Computed values

compound & symmetry & case & method & remark & result \\
\hline
bare Ni(111) & - & surface Ni atom (bonded to 9 Ni, and to Mo of the adsorbate; 0.2 Å below the adsorbate-free surface's top heavy atom) beside the adsorbed product of the step MoCl5 → MoCl4* + Cl*, coverage 1.20 per nm² & r2SCAN ΔSCF on r2SCAN+rVV10 geometries & its lab check passed, but had no case like this; its calibration, in a metal, may not carry over; the product may have lower forms; about the mean of a spin-split line & BE(Ni 2p3/2) relative to the Fermi edge with single-line experimental calibration 852.43 eV \\
monoclinic HfO2 & P21/c & Nb on Hf's site next to Sc on Hf's site, charge 0, atom: Nb with 7 O at 1.88 to 2.28 Å, part of the defect & PBEsol ΔSCF on r2SCAN geometries & such values missed their lab check, which had only other elements & ΔE$_B$(Nb 3d) relative to Nb_Hf (q = +1) -0.26 eV \\